r2SCAN+rVV10 predicts that one H2O molecule in hydrogenated amorphous silicon nitride (a-SiN:H, 20 at.% H, Si<sub>44</sub>N<sub>62</sub>H<sub>26</sub> supercell) (TS structure, migration bottleneck in one model cell, d(center–nearest atom) = 0.76 Å in the pristine glass, shortest contact r(H···H) = 1.76 Å) (remark: the glass is a bond-switching model; for the intact gas, which may also react with the glass; the gas reacts beyond the saddle) has a q<sub>Bader</sub>(molecule) of -0.03 e, a maximum intramolecular bond length d<sub>max</sub> of 0.979 Å, a maximum displacement d<sub>max</sub> of any glass atom of 1.56 Å and a strain energy stored in the glass of 2.11 eV.
CCSD(T)//ωB97X-D3(BJ) gives the gas-phase dissociative electron attachment e⁻ + GeMeI3 → GeI3 + CH3⁻ (remark: not checked against measurements) a 0 K thermochemical threshold energy of 2.96 eV.
HSE predicts that interstitial O in amorphous Ga-Zn oxide (Ga:Zn = 5:1) (at a site where it rests at charge 0 as a peroxide ion, with O bonded to Ga at 1.90 Å, Ga at 2.23 Å, Zn at 2.36 Å, and O bonded to Ga at 1.96 Å, Ga at 2.08 Å) (remark: a learned potential made the glass; not checked against measurements, and a related check on crystals missed; one site in one model) has a (2-/0) level relative to the valence band maximum of 1.81 eV.
transition-state theory on r2SCAN+rVV10 predicts that (cyclopentadienyl)tris(dimethylamido)hafnium adsorbed on a full inhibitor layer of ethanethiol (bound by EtSH + OH* → C2H5S* + H2O; 3.3 per nm²), less one molecule per cell, on a-HfO<sub>2</sub> (6.7 OH/nm²) (1.19 nm² surface unit cell) (remark: not checked against measurements; one patch of a glass that a learned potential made; with estimated vibrations) has a k<sub>B</sub> T² d ln k<sub>des</sub>/dT for molecular desorption at 250 °C of 1.10 eV, a log10 of the prefactor of molecular desorption in s⁻¹ at 250 °C of 19.1, a log10 k<sub>des</sub> (k<sub>des</sub> in s⁻¹) for desorption of the intact molecule at 150 °C of 6.0, a log10 k<sub>des</sub> (k<sub>des</sub> in s⁻¹) for desorption of the intact molecule at 250 °C of 8.5 and a log10 k<sub>des</sub> (k<sub>des</sub> in s⁻¹) for desorption of the intact molecule at 350 °C of 10.2.
RPBE predicts that regular hafnium-oxygen bond near the interface of amorphous HfO<sub>2</sub> on amorphous InGaZn<sub>4</sub>O<sub>7</sub> (0.9 Å into the amorphous HfO2 from interface 1, total charge 0, reaction: Hf-O + H2 → Hf-H + H-O) (remark: one path at one site in one model; not checked against measurements) has a reverse activation energy of 0.80 eV.
r2SCAN+rVV10 predicts that perovskite-phase SrTiO<sub>3</sub> with 1 aluminum substituted for titanium and 1 hydrogen interstitial for every 8 formula units (most stable of the configurations tested, unstressed, P1 space group) (remark: not checked against measurements) has an ECoN(Ti) of 5.8, a largest titanium shift from the ideal position of 0.21 Å, an average Al–ligand bond length of 1.922 Å, a smallest nearest-neighbor distance around Al of 1.873 Å, an ECoN(Al) of 6 and a largest aluminum shift from the ideal position of 0.04 Å.
RPBE + Boltzmann transport gives Ru<sub>2</sub>MgSc<sub>3</sub> (P4/mmm) (remark: the same calculation in r2SCAN missed its lab check) an a-axis phonon-limited resistivity at 295 K of 14.0 micro-ohm cm, a phonon-limited electrical resistivity along c at 295 K of 10.5 micro-ohm cm and a direction-averaged phonon-limited resistivity at 295 K of 12.6 micro-ohm cm.
RPBE//rev-vdW-DF2 predicts that the reaction HCO* → CO* + H* on Si-terminated tetragonal WSi2(112) has an intrinsic activation energy of the surface step, from the adsorbed reactant of 0.88 eV.
r2SCAN-D4//ωB97X-D3(BJ) gives gaseous AlH2(NiPr2) (name: (diisopropylamido)dihydridoaluminium) (remark: not checked against measurements) an adiabatic ionization energy of 7.35 eV.
ωB97M-V//ωB97X-D3(BJ) predicts that dissociative electron attachment to gas-phase TiCl<sub>3</sub>Br yielding TiCl<sub>3</sub>⁻ + Br (remark: not checked against measurements; unsure, as CCSD(T) disagrees) has a 0 K thermochemical threshold energy of 0.67 eV.
rev-vdW-DF2 predicts that the (CH<sub>3</sub>)<sub>3</sub>CNH<sub>2</sub> adsorbate on Ru(0001) precovered with acetylacetonate (acac) at an areal density of 2.5 nm⁻² (1.59 nm² cell, acac: acetylacetonate) has a d<sub>min</sub>(N–Ru), adsorbate N to surface Ru of 2.29 Å, a max. C-C bond length (adsorbate) of 1.54 Å and a C-N bond length of the adsorbed species of 1.51 Å.
HSE06 on r2SCAN geometries predicts that an O atom (of a hydroxyl; neighbours Ga at 1.91 Å (which has 5 O), Ga at 1.95 Å (5 O); H at 0.978 Å; 0.98 Å from the defect) at interstitial H (charge +1; as a hydroxyl; nearest metals Ga at 2.4 Å, In at 2.5 Å, Ga at 2.5 Å, In at 2.6 Å and In at 3.3 Å) in amorphous In-Ga oxide (In:Ga = 3:1) (remark: such values missed their lab check; a learned potential made the glass; the sign means little, as η is near 1) has a ¹⁷O NMR quadrupolar coupling parameter C_Q of 6.84 MHz and an EFG asymmetry parameter η of 0.76.